DFT results

Calculations on tetragonal Mg-Sc-Ag-Zn compound Mg2Sc2Ag3Zn [P-4m2, tetragonal] with DFT (PBEsol) yield a formation energy of -0.30 eV/atom.